Computed values

compound	symmetry	case	method	surface energy σ [J/m^2]
NaZnSnSb	P212121	(120) surface	r2SCAN meta-GGA	0.45